Computed values

We ran RPBE//rev-vdW-DF2 on the reaction Rh(CH2CHCHCH2)(Cp)* → Rh(cyclo[CCHCHCHCH])(CH2CHCHCH2)* + H* on Rh(211) precovered with 11.2 H per nm² (cell cross-section 1.78 nm^2) and found that its activation energy from the adsorbed reactant is 0.61 eV and its E<sub>TS</sub> relative to the gas-phase reactant is 0.56 eV. When the reaction Ir(hfac)(CO)2* → Ir(CO)2* + hfac* on Ir(111) precovered with 5.6 NH per nm² (1.61 nm² cell, hfac: hexafluoroacetylacetonate) is calculated with rev-vdW-DF2 (remark: this method missed its lab check on clean surfaces' barriers; the layer rearranges into a lower form than its reference; the layer has a lower arrangement that the search missed; the barrier may be too high, as the path starts above the reactants' lowest state; counts from the reactant's rearranged layer; the top may be too high, as its layer is in a higher form than the reactant's; the search may have missed a lower arrangement of the layer), the activation energy from the adsorbed reactant is 1.63 eV.